DFT results

Calculations on the point defect I_Se in orthorhombic As3Sc4Se [Cmmm, #65] (1 in 4) with hybrid DFT (HSE06) yield a substitution energy of 2.47 eV.
With r2SCAN+D3(BJ)-ATM, we obtain for the point defect C_O in trigonal OZr2 [P-3m1, #164] (1 in 9) a substitution energy of 3.39 eV.